DFT results

Calculations on the (11-20) facet of BaSrPtGe (barium strontium platinum germanide) [R3m] (4.4 Å thick layer) with r²SCAN+SOC (remark: doubtful) yield a N(E) within ~0.2 eV of EF of 0.983 states/eV per atom. Calculations on the (001) facet of WPt2 intermetallic [Cmcm] (11.3 Å thick layer) with GGA-PBEsol yield a N(E) within ~0.2 eV of EF of 0.525 states/eV per atom. Calculations on the (110) surface of Zr6C3O2 [C2/m] (14.1 Å film) with r²SCAN yield a N(E) within ~0.2 eV of EF of 0.421 states/eV per atom. Calculations on the (100) facet of In2AlSb3 (indium aluminum antimonide) [Pmmn] (12.5 Å thick layer) with HSE yield a N(E) within ~0.2 eV of EF of 0.328 states/eV per atom. With HSE, we obtain for a (100) film of CaNi2Ga2 (about 8 Å thick, with Eu for the outermost Ca) (remark: doubtful: the cells may be in different spin or electronic states, so their differences needn't come from the stated change) a N(E) within ~0.2 eV of EF of 0.396 states/eV per atom. Calculations on YTiIr2Al [I-4m2] with GGA-PBEsol yield a N(E) within ~0.2 eV of EF of 0.752 states/eV per atom, a Voigt–Reuss–Hill shear modulus of 27.76 GPa, an isotropic Young's modulus in the Voigt–Reuss–Hill (VRH) scheme of 78.59 GPa, an elastic stiffness coefficient c11 of 174.2 GPa, an elastic stiffness coefficient c12 of 137.7 GPa and an elastic stiffness coefficient c13 of 137.6 GPa. Calculations on the (110) facet of MgAgBi intermetallic [F-43m] (21.1 Å thick layer) with GGA-PBEsol yield a N(E) within ~0.2 eV of EF of 0.211 states/eV per atom. With GGA-PBEsol, we obtain for Np2Rh2In [P4/mbm] a N(E) within ~0.2 eV of EF of 2.610 states/eV per atom, a spin polarization near EF of 74.98 % and a maximum local spin moment of 3.119 μ_B.